Simulation summary

romarchite (tin monoxide), H<sub>O</sub>, doped with 25% hydrogen and biaxially strained by -0.75% in the (001) plane | r2SCAN+D3(BJ)-ATM | density of states within about 0.4 eV of the Fermi energy 0.298 states/eV per atom
orthorhombic Al1 Ga1 Mn2 (Pmmm), (110) face, film thickness 6.5 Å | PW91 | net magnetic moment μ 1.43 μ_B/atom
tetragonal Fe2 Ni1 (I4/mmm) | PBE | density of states within about 0.2 eV of the Fermi energy 0.802 states/eV per atom | average Fermi velocity 3.615 10⁵ m/s | spin polarization near E<sub>F</sub> -36.03 % | largest local spin magnetic moment μ<sub>spin</sub> 2.505 μB
monoclinic Mg1 O4 Zn3 (Cm), (010) face, film thickness 6.5 Å | LDA (remark: doubtful: it includes the strain energy of another functional's geometry) | surface energy σ 1.31 J m-2
TaWN2 (P3m1), (11-20) surface, 4.5 Å film | PBEsol | avg. NN distance r<sub>NN</sub> 1.991 Å | extent of the slab's atomic coordinates along the surface normal 3.319 Å | shortest interatomic contact 1.931 Å
rhombohedral Mo2 Nb2 W3 (R3m) | PBEsol | density of states within about 0.4 eV of the Fermi energy 0.469 states/eV per atom
VTaO4 (Cmmm) | PBEsol | density of states within about 0.4 eV of the Fermi energy 0.499 states/eV per atom | spin polarization near E<sub>F</sub> 91.29 % | largest local spin magnetic moment μ<sub>spin</sub> 1.735 μB
cubic Ge1 Sn1 (F-43m), As<sub>Ge</sub>, 12.5% As substitution | PBE | length of lattice vector a 6.237 Å | average distance from the dopant site to its 4 nearest neighbors 2.755 Å | per-atom volume change ΔV/V<sub>0</sub> 1.537 %
vacancy-ordered double perovskite Cs2MoCl6 (Fm-3m) | PBE | net magnetic moment μ 0.22 μ_B/atom
InTe (R3m), sheet, 3 layers | vdW-DF-cx (remark: doubtful) | CBM depth below vacuum 4.35 eV
W, (110) film, about 11 Å thick, with Ti for the outermost W | PBE | density of states within about 0.2 eV of the Fermi energy 1.283 states/eV per atom | largest local spin magnetic moment μ<sub>spin</sub> 0.000 μB
orthorhombic Ge3 O8 Sn1 (Cmmm), V<sub>O</sub><sup>0</sup> (site 2 of 3), 24-atom simulation cell | PBE | average outward breathing displacement of the defect's nearest neighbours 0.013 Å | largest displacement of a host atom 0.163 Å
hexagonal Co3 Ge2 Si1 Ti3 (P-6) | MACE-MPA-0 (machine-learned potential) | formation energy from the elements -0.66 eV atom⁻¹
orthorhombic B1 C3 Nb6 (Amm2) | r²SCAN | theoretical density 8.208 g cm⁻³ | avg. NN distance r<sub>NN</sub> 2.323 Å | length of lattice vector a 3.226 Å | b lattice parameter 8.818 Å | lattice parameter c 8.596 Å | mean B NN distance 2.219 Å
tetragonal Co1 Fe4 Mn2 Ni1 (P4mm) | LAK | density of states within about 0.4 eV of the Fermi energy 0.519 states/eV per atom | spin polarization near E<sub>F</sub> -52.14 % | largest local spin magnetic moment μ<sub>spin</sub> 3.505 μB
SrH2, (001) film, about 14 Å thick | HSE06 | CBM depth below vacuum 0.96 eV
rhombohedral As1 Ga5 N2 P2 (R3m) | r²SCAN | density of states within about 0.2 eV of the Fermi energy 0.056 states/eV per atom
orthorhombic C1 Ge2 Si5 (Pmm2), V<sub>Si</sub><sup>0</sup> (site 2 of 3), 32-atom cell, μ<sub>i</sub> = μ<sub>i</sub>(pure element) | MACE-MPA-0 (machine-learned potential) | E<sub>f</sub> 1.15 eV
HfO2 (Pca21), (100) surface, 10.5 Å film | HSE06@PBE | calculated energy gap 5.96 eV [experiment: bulk HfO2 (phase not stated): band gap = 5.5 eV (bulk)]
AlBAs2 (P-4m2), Si substituting for Al (site 1 of 2), 8.33% Si | PBEsol | length of lattice vector a 3.654 Å | lattice parameter c 16.02 Å | average distance from the dopant site to its 4 nearest neighbors 2.355 Å | per-atom volume change ΔV/V<sub>0</sub> -0.514 %
AlAs (aluminum arsenide), film, in (10-10) orientation,, ~14 Å thick, outermost As replaced by Sb | LDA | calculated energy gap 0.59 eV
BAs (boron arsenide), film, in (110) orientation,, ~14 Å thick, outermost As replaced by Sb | PBEsol | E<sub>vac</sub> − E<sub>F</sub> 4.44 eV
rhombohedral Al2 As4 Ga3 Sb1 (R3m), (11-20) face, film thickness 6.1 Å | PBEsol (remark: doubtful: the gap is so narrow that the bands may be crossed or inverted) | calculated energy gap 0.12 eV
tetragonal Cd1 Pb3 S2 Se2 (I4/mmm) | r²SCAN | m<sub>e</sub>* 0.31 m_e
trigonal C6 Si5 Sn1 (P3m1), Sn<sub>Si</sub><sup>0</sup> (site 4 of 5), 48-atom cell, μ<sub>i</sub> = μ<sub>i</sub>(pure element) | LDA (remark: doubtful: it includes the strain energy of another functional's geometry) | E<sub>f</sub> 2.49 eV
TiMo2 (Fmmm), (001) surface, 13.1 Å film | PBE (remark: doubtful: it includes the strain energy of another functional's geometry) | surface energy σ 2.56 J m-2
trigonal Mg1 O2 Zn1 (P3m1), V<sub>O</sub><sup>0</sup> (site 6 of 6), 36-atom simulation cell | PBE | average outward breathing displacement of the defect's nearest neighbours -0.118 Å | largest displacement of a host atom 0.181 Å
rhombohedral LiAsF<sub>6</sub> (lithium hexafluoroarsenate) (R-3), F<sub>i</sub><sup>0</sup>, 32-atom cell, μ<sub>i</sub> = μ<sub>i</sub>(pure element) | PBEsol | E<sub>f</sub> 1.46 eV
monoclinic Hf1 Mn2 Sb2 Ta3 (Pm) | r²SCAN | calculated energy gap 0.00 eV
zinc-blende ZnS (F-43m) | PBE | B<sub>0</sub> 70 GPa [experiment: bulk modulus = 77 GPa (zincblende)]
trigonal Cd6 S5 Se1 (P3m1) | revPBE | calculated widest band gap in the vicinity of the Fermi level 0.960 eV | calculated energy gap between occupied and unoccupied states 0.960 eV
tetragonal C1 Te2 Ti2 (I4/mmm) | r2SCAN+rVV10 | length of lattice vector a 4.138 Å | lattice parameter c 13.18 Å | theoretical density 5.340 g cm⁻³ | avg. NN distance r<sub>NN</sub> 2.377 Å | mean layer spacing 6.592 Å